- monoclinic YAgAl2 (space group C2/m, No. 12), neutral vacant yttrium site (20-fold site), supercell size: 36 atoms, reference: pure elements: r2SCAN meta-GGA formation energy E_f 3.2 eV
- orthorhombic Hf3TiIn (space group Cmcm, No. 63): r2SCAN meta-GGA average volume per atom 21 A^3/atom
- Ba2CaMgN8 (space group C2): DFT-LDA computed energy band gap 0.0 eV
- Mg2Pd9In (space group P4/mmm), neutral In-on-Pd antisite (site 4 of 4), 24-atom cell: DFT (PBEsol) density of states within about 0.4 eV of the Fermi energy 0.686 states/eV per atom